Compound; Space group; Case; Theory; Remark; Result
Ru3Ga4; C2/m; -; r2SCAN; -; calculated electronic band gap 0.00 eV
2H-silver; -; (11-20)-oriented surface, 8.8 Å thick layer; WC; doubtful; near-Fermi-level density of states (DOS, window half-width ≈ 0.2 eV) 0.206 states/eV per atom